Calculated properties

formula; space group; functional; volume per atom [Å³ per atom]
Sr2CdSi; Amm2; MS2; 31.6